* lead oxide PbO2 in C2/m, No. 12, (1 0 0) facet, slab thickness = 7.8 Å: optB86b-vdW (remark: doubtful: it includes the strain energy of another functional's geometry) surface formation energy 0.88 J/m²
* GdCd3 in P63/mmc, (0001) surface, 4.9 Å film: PBEsol+SOC surface formation energy 0.90 J/m²
* intermetallic Pd4Au3Sn(1 0 0) surface in I4/mmm, No. 139, slab thickness = 6.3 Å: hybrid DFT (HSE06) (remark: doubtful: it includes the strain energy of another functional's geometry) surface formation energy 1.12 J/m²
* hafnium titanium nitride HfTiN in C2/m, No. 12, (0 0 1) facet, slab thickness = 14.5 Å: SevenNet-l3i5 (machine-learned potential) surface formation energy 1.13 J/m²